Simulation summary

## Mo in Im-3m, interstitial Cl, under 1 bar each of HCl and H2, if no compound forms
DFT-r2SCAN results
remark: not checked against measurements
log10 of the chlorine solubility (atoms per host atom) at 100 °C: -101.6
log10 of the chlorine solubility (atoms per host atom) at 400 °C: -58.4
log10 of the chlorine solubility (atoms per host atom) at 800 °C: -38.3